DFT results

## InGaZnO4 (amorphous), O atom (bonded to 2 In and 2 Zn; 2.55 Å from the defect) at an O vacancy (charge +2; the missing O was bonded to 3 In and 1 Zn; nearest metals In at 2.2 Å, Zn at 2.3 Å, In at 2.4 Å, In at 2.6 Å and Ga at 3.1 Å)
HSE06 on r2SCAN geometries results
remark: such values missed their lab check; a learned potential made the glass
¹⁷O quadrupole coupling constant (C_Q): 2.11 MHz